We ran DFT-r2SCAN on CaRhSi in P4/nmm and found that its net magnetic moment is 0.00 μB/atom. When LiBa₂₄N₈F₂₃ in Cm, monoclinic is calculated with r²SCANh (remark: the magnetic order is undecided), the net magnetic moment is 0.04 μB/atom. We ran DFT-r2SCAN on KAlPaN3 in Cmcm and found that its net magnetic moment is 0.00 μB/atom. We ran r²SCAN+rVV10 on CsKAl₆O₄N₄ in P4̄2₁m, tetragonal and found that its net magnetic moment is 0.00 μB/atom. We ran DFT-r2SCAN on L10 NiPd in P4/mmm, tetragonal and found that its net magnetic moment is 0.60 μB/atom. We ran DFT-r2SCAN on Sc₅ZrN₆ in C2/m, monoclinic and found that its net magnetic moment is 0.00 μB/atom. We ran DFT-PBEsol on Bi₂CuHf₄S₁₁Cl in P2₁/m, monoclinic and found that its net magnetic moment is 0.00 μB/atom. In the lab, MnCr2O4 (Fd-3m) shows a saturation moment per atom of 0.166 μB (spinel, 0 K). When MnCr₂O₄ in Fd3̄m, cubic is calculated with DFT-r2SCAN, the net magnetic moment is 0.29 μB/atom. We ran r²SCAN+rVV10 on SbAs₃Se₆ in P2₁/m, monoclinic and found that its net magnetic moment is 0.00 μB/atom. We ran DFT-r2SCAN on TiTaRu2 in Fm-3m and found that its net magnetic moment is 0.00 μB/atom. When LaPd2Pb in Fm-3m is calculated with DFT-r2SCAN, the net magnetic moment is 0.00 μB/atom. When HoOI in P4/nmm, tetragonal is calculated with DFT-r2SCAN (remark: 4f moments left out), the net magnetic moment is 0.00 μB/atom. When Ba2HfNb4O9 in P4/mmm is calculated with DFT-r2SCAN, the net magnetic moment is 0.00 μB/atom. When Ta₄ReN₃ in Amm2, orthorhombic is calculated with DFT-r2SCAN, the net magnetic moment is 0.00 μB/atom. When antiperovskite Li₃SeF is calculated with DFT-r2SCAN, the net magnetic moment is 0.00 μB/atom. We ran DFT-HSE06 on RbScO₂ in P6₃/mmc, hexagonal and found that its net magnetic moment is 0.00 μB/atom.